* Au2B2SeS3 (C2, No. 5): r²SCAN hole mass (at 6° from a) 0.47 m_e, hole mass (at 6° from the normal to the ab plane) 0.74 m_e, hole mass (along b) 1.1 m_e
* Ag5LaF8 (I-4m2, No. 119): r²SCAN hole mass (in the ab plane) 5.0 m_e
* C8H14K2O12 (P21/c, No. 14): r2SCAN+rVV10 hole mass (along b) 4.2 m_e, hole mass (along c) 10 m_e
* SbO2F (C2/c): r²SCAN hole mass (along b) 6.1 m_e, hole mass (at 3° from c) 8.2 m_e, hole mass (at 3° from the normal to the bc plane) 9.5 m_e
* Fe2AgCsBr8 (P-3, No. 147): r2SCAN+U+rVV10 hole mass (in the ab plane) 6.7 m_e, hole mass (along c) 6.3 m_e
* GaAgLiF5 (C2/c, No. 15): r²SCAN hole mass (at 17° from [101]) 5.9 m_e, hole mass (along b) 28 m_e
* CaPdP2O7 (Imma): r²SCAN hole mass (along a) 0.32 m_e
* C10H24AlN3 (P-1, No. 2): r2SCAN+rVV10 hole mass (at 12° from the normal to the bc plane) 6.9 m_e, hole mass (at 22° from [10−1]) 9.9 m_e, hole mass (at 16° from b) 31 m_e
* FeZnRb5CsO5 (Cm, No. 8): r2SCAN+U hole mass (along b) 48 m_e
* CdLiFrPo2 (I-4m2, No. 119): r2SCAN+rVV10 hole mass (in the ab plane) 1.2 m_e, hole mass (along c) 0.90 m_e
* C14H12BNO8 (P-1, No. 2): r2SCAN+rVV10 hole mass (at 6° from b) 18 m_e, hole mass (at 20° from [10−1]) 45 m_e
* Sb2O(SO4)(TeO3) (P-1): r²SCAN hole mass (at 18° from the normal to the bc plane) 1.6 m_e, hole mass (along [01−1]) 2.1 m_e, hole mass (at 10° from [1−1−1]) 3.0 m_e
* BiAuOS (P21): r²SCAN hole mass (at 16° from [10−1]) 0.59 m_e, hole mass (along b) 0.82 m_e, hole mass (at 18° from [101]) 2.5 m_e
* LaEuCuO4 (I4mm): r²SCAN hole mass (in the ab plane) 0.88 m_e
* Rb3NaC2O6 (P-3m1, No. 164): r²SCAN hole mass (in the ab plane) 3.0 m_e
* NH8LiP2O8 (P21/c, No. 14): r2SCAN+rVV10 hole mass (at 9° from [101]) 12 m_e, hole mass (at 10° from [10−1]) 45 m_e
* AcLaLi2F8 (I-4, No. 82): r²SCAN hole mass (in the ab plane) 6.8 m_e, hole mass (along c) 15 m_e
* KTlCu2Cl6 (R-3): r2SCAN+rVV10 hole mass (in the ab plane) 4.0 m_e
* Tl4OF2 (I-42m, No. 121): r2SCAN+rVV10 hole mass (in the ab plane) 0.72 m_e, hole mass (along c) 43 m_e
* BaV2SiO8 (C2/m): r²SCAN hole mass (along b) 1.2 m_e, hole mass (at 6° from a) 4.2 m_e, hole mass (at 6° from the normal to the ab plane) 26 m_e
* K3AcB2O6 (P-3m1, No. 164): r²SCAN hole mass (in the ab plane) 1.8 m_e
* SnCdBrCl3 (Cmcm, No. 63): r2SCAN+rVV10 hole mass (along c) 0.44 m_e, hole mass (along b) 2.8 m_e, hole mass (along a) 3.0 m_e
* LaGeO3Cl (C2/m): r²SCAN hole mass (along b) 2.2 m_e, hole mass (along a) 2.5 m_e
* AgPdF4 (C2/m): r²SCAN hole mass (along b) 2.1 m_e, hole mass (at 11° from c) 2.7 m_e, hole mass (at 11° from the normal to the bc plane) 3.3 m_e
* Ti2ICl3 (Pmn21, No. 31): r2SCAN+U+rVV10 hole mass (along a) 5.8 m_e, hole mass (along b) 7.8 m_e
* SnMnNa2I6 (R3, No. 146): r2SCAN+U+rVV10 hole mass (in the ab plane) 2.1 m_e, hole mass (along c) 2.6 m_e
* C10H7CuN7O (P-1, No. 2): r2SCAN+rVV10 hole mass (at 7° from b) 27 m_e
* Sm3Pm5N8 (R-3m, No. 166): r²SCAN hole mass (in the ab plane) 0.44 m_e, hole mass (along c) 0.45 m_e
* In2PbBr6 (R3, No. 146): r2SCAN+rVV10 hole mass (in the ab plane) 4.4 m_e, hole mass (along c) 1.2 m_e
* CdNaKO2 (C2/m, No. 12): r²SCAN hole mass (along b) 1.0 m_e, hole mass (at 17° from [101]) 14 m_e
* Ag2LiSbSe4 (I-4, No. 82): r2SCAN+rVV10 hole mass (in the ab plane) 0.88 m_e, hole mass (along c) 0.55 m_e
* InScBa2Te5 (Cmc21, No. 36): r2SCAN+rVV10 hole mass (along b) 0.62 m_e, hole mass (along c) 1.5 m_e, hole mass (along a) 1.6 m_e